Computed values

otherwise H-covered Si(110), band of the Si-Si stretch of SiH3 bonded to Si (mixed with the motion of the slab's own bonds; Si-Si stretch of SiH2 bonded to two Si; one mode per cell) at the reacting site after the step Si2H6(g) → Si2H5* + H* (at two bonded surface atoms (bare Si and bare Si)), 1.3 nm² cell / rev-vdW-DF2 (remark: not checked against measurements; the product may have lower forms; less sure, as it couples to atoms that were held) / out-of-plane IR intensity per cell 0.1 km/mol
amorphous SiO2 with 4.1 OH/nm², band of the wag of CH2 bonded to two C (one mode per cell) at the reacting site after the step O-H* + Si(nPr)(OMe)3 → O-Si(nPr)(OMe)2* + MeOH, 1.5 nm² cell / DFT (PBEsol) (remark: not checked against measurements; one small patch, and a learned potential made the glass; the product may have lower forms) / out-of-plane IR intensity per cell 1.8 km/mol